At the binary-encounter-Bethe (BEB) theory on Hartree-Fock orbitals with an ωB97M-V threshold level, gaseous BMe3(NHMe2) (name: (dimethylamine)trimethylboron) (remark: not checked against measurements) shows an electron-impact total ionization cross section (TICS) at 10 eV of 0.178 Å², an electron-impact total ionization cross section (TICS) at 12 eV of 0.809 Å², an electron-impact total ionization cross section (TICS) at 15 eV of 2.44 Å², an electron-impact total ionization cross section (TICS) at 20 eV of 6.71 Å², an electron-impact total ionization cross section (TICS) at 30 eV of 13.1 Å² and an electron-impact total ionization cross section (TICS) at 50 eV of 18.4 Å².
At the binary-encounter-Bethe (BEB) theory on G0W0 levels//ωB97X-D3(BJ) level, gaseous SbF2 (name: antimony difluoride) (remark: not checked against measurements) shows an electron-impact total ionization cross section (TICS) at 10 eV of 0.127 Å², an electron-impact total ionization cross section (TICS) at 12 eV of 0.342 Å², an electron-impact total ionization cross section (TICS) at 15 eV of 0.739 Å², an electron-impact total ionization cross section (TICS) at 20 eV of 1.98 Å², an electron-impact total ionization cross section (TICS) at 30 eV of 3.92 Å² and an electron-impact total ionization cross section (TICS) at 50 eV of 5.65 Å².
At the binary-encounter-Bethe (BEB) theory on G0W0 levels//ωB97X-D3(BJ) level, gaseous AsMe (name: methylarsenic) (remark: not checked against measurements) shows an electron-impact total ionization cross section (TICS) at 10 eV of 0.314 Å², an electron-impact total ionization cross section (TICS) at 12 eV of 0.990 Å², an electron-impact total ionization cross section (TICS) at 15 eV of 2.05 Å², an electron-impact total ionization cross section (TICS) at 20 eV of 3.89 Å², an electron-impact total ionization cross section (TICS) at 30 eV of 6.20 Å² and an electron-impact total ionization cross section (TICS) at 50 eV of 7.60 Å².
At the binary-encounter-Bethe (BEB) theory on G0W0 levels//ωB97X-D3(BJ) level, gaseous GeMe3(CH2Ph) (name: (benzyl)trimethylgermane) (remark: not checked against measurements) shows an electron-impact total ionization cross section (TICS) at 10 eV of 0.508 Å², an electron-impact total ionization cross section (TICS) at 12 eV of 1.83 Å², an electron-impact total ionization cross section (TICS) at 15 eV of 5.16 Å², an electron-impact total ionization cross section (TICS) at 20 eV of 12.2 Å², an electron-impact total ionization cross section (TICS) at 30 eV of 22.1 Å² and an electron-impact total ionization cross section (TICS) at 50 eV of 29.6 Å².
At the binary-encounter-Bethe (BEB) theory on G0W0 levels//ωB97X-D3(BJ) level, gaseous Bi(OMe)3 (name: trimethoxobismuth) (remark: not checked against measurements) shows an electron-impact total ionization cross section (TICS) at 10 eV of 0.00243 Å², an electron-impact total ionization cross section (TICS) at 12 eV of 0.829 Å², an electron-impact total ionization cross section (TICS) at 15 eV of 2.59 Å², an electron-impact total ionization cross section (TICS) at 20 eV of 6.69 Å², an electron-impact total ionization cross section (TICS) at 30 eV of 12.7 Å² and an electron-impact total ionization cross section (TICS) at 50 eV of 17.9 Å².
At the binary-encounter-Bethe (BEB) theory on G0W0 levels//ωB97X-D3(BJ) level, gaseous Ir(OH)2 (name: dihydroxoiridium) (remark: not checked against measurements; a ground state's spin is unsure; spin-contaminated) shows an electron-impact total ionization cross section (TICS) at 10 eV of 0.237 Å², an electron-impact total ionization cross section (TICS) at 12 eV of 1.03 Å², an electron-impact total ionization cross section (TICS) at 15 eV of 2.42 Å², an electron-impact total ionization cross section (TICS) at 20 eV of 4.72 Å², an electron-impact total ionization cross section (TICS) at 30 eV of 7.80 Å² and an electron-impact total ionization cross section (TICS) at 50 eV of 10.3 Å².
According to binary-encounter-Bethe (BEB) theory on G0W0 levels//ωB97X-D3(BJ), gaseous BCpCl2 (name: dichloro(cyclopentadienyl)borane) (remark: not checked against measurements) has an electron-impact total ionization cross section (TICS) at 10 eV of 0.214 Å², an electron-impact total ionization cross section (TICS) at 12 eV of 0.769 Å², an electron-impact total ionization cross section (TICS) at 15 eV of 3.03 Å², an electron-impact total ionization cross section (TICS) at 20 eV of 7.61 Å², an electron-impact total ionization cross section (TICS) at 30 eV of 14.2 Å² and an electron-impact total ionization cross section (TICS) at 50 eV of 19.4 Å².
At the binary-encounter-Bethe (BEB) theory on G0W0 levels//ωB97X-D3(BJ) level, gaseous PbS2 (name: lead disulfide) (remark: not checked against measurements; too low, as an outer core shell is left out) shows an electron-impact total ionization cross section (TICS) at 10 eV of 0.195 Å², an electron-impact total ionization cross section (TICS) at 12 eV of 1.53 Å², an electron-impact total ionization cross section (TICS) at 15 eV of 3.93 Å², an electron-impact total ionization cross section (TICS) at 20 eV of 7.03 Å², an electron-impact total ionization cross section (TICS) at 30 eV of 10.6 Å² and an electron-impact total ionization cross section (TICS) at 50 eV of 12.4 Å².